First-principles data

crystal & space group & case & functional & remark & result \\
\hline
cadmoselite (cadmium(II) selenide) & - & - & AMSET (on HSE06's bands) & - & photodiode electron mobility μ_n 427.0 cm² V⁻¹ s⁻¹; μ_p in the photodiode 21.5 cm² V⁻¹ s⁻¹ \\
In3AsP2 & Imm2 & wavelength: 670, thickness: 2000, diameter: 20, bias: 3, gap: HSE06, bands: semilocal, electron mobility: 15000 & a device simulation on DFT inputs & with an input set by hand & photodiode electron mobility μ_n 15000 cm² V⁻¹ s⁻¹ \\